Computed values

Compound & Space group & System & Method & Bulk modulus B [GPa] \\
\hline
Ba4HgPb2 & R-3m & on the lattice of Sr4HgPb2 & SevenNet-l3i5 (machine-learned potential) & 38 \\